Crystal, Space group, Theory, Result
TaCu2, P6/mmm, r2SCAN, shear elastic modulus 88.2 GPa; Young's modulus E 229 GPa; Poisson's ratio σ 0.30; D_calc 12.6 g cm⁻³; bulk modulus under hydrostatic loading 192 GPa; universal elastic anisotropy index 0.83
Ba7InB6O18, R-3, r2SCAN, electronic DOS at the Fermi energy 0.38 per eV per atom
La2Si3O9, C2/m, r2SCAN, average volume per atom 11.2 A^3/atom
SnKCsSe2S, C2/m, r²SCAN+rVV10, Sn–Se nearest-neighbor distance 2.46 angstrom; Sn–S nearest-neighbor distance 2.49 angstrom; K–Se nearest-neighbor distance 3.22 angstrom; Cs–Se nearest-neighbor distance 3.57 angstrom
SmCdGa, P-62m, r2SCAN, electronic DOS at the Fermi energy 0.13 per eV per atom
Ca3GdTi4O12, Pm, r²SCAN+U, principal EFG component V_zz at the Gd site -10.2 ×10²¹ V/m²; EFG asymmetry (Gd) 0.43; abs(C_Q) for Gd 312 MHz; highest zero-field quadrupole resonance frequency of the Gd nuclei 161 MHz
AuGeTe4, C2/m, r²SCAN+rVV10, color coordinate L* 91; color coordinate a* 1; b* coordinate in CIELAB colour space 6; C* (CIELAB color) 6
C12H13CdNO6S2, P2_1, r²SCAN+rVV10, N–H nearest-neighbor distance 1.02 angstrom; H–C nearest-neighbor distance 1.08 angstrom; C–O nearest-neighbor distance 1.25 angstrom; first-neighbor distance r(C–C) 1.39 angstrom; O–S nearest-neighbor distance 1.44 angstrom; C–S nearest-neighbor distance 1.76 angstrom
intermetallic Ba6AgAu, R-3, r2SCAN, bulk modulus 12 GPa
Pu2O2Cl5, Cmmm, r²SCAN+U, formation energy per atom -2.26 eV per atom
intermetallic Ni2PtAl3, P-3m1, r2SCAN, real relative permittivity (n² − k²) at 633 nm 0.35; ε_2 at 633 nm 6.4
lanthanum molybdenum oxide (La2MoO6), I4_1/acd, r2SCAN, average QTAIM atomic volume of La 18.5 Å³; average QTAIM atomic volume of Mo 9.9 Å³; average QTAIM atomic volume of O 14.7 Å³
CrTiO8S, P1, r2SCAN, average volume per atom 14.7 A^3/atom
bismuth indium sulfide (BiInS), C2/m, r²SCAN+rVV10, B/G 1.99; longitudinal sound velocity 2.23 km s⁻¹; transverse sound velocity 1.22 km s⁻¹; v_m 1.36 km s⁻¹; Debye temperature θ_D 131 K; amorphous limit of the lattice thermal conductivity 0.27 W/m·K
LaIrAs, P63/mmc, r2SCAN, real relative permittivity (n² − k²) at 633 nm 1.5; ε_2 at 633 nm 10
Sn2AgGeTe4, P2/m, r²SCAN+rVV10, reflectivity at 450 nm 64 %; reflectivity at 550 nm 61 %; reflectivity at 633 nm 62 %; reflectivity at 650 nm 63 %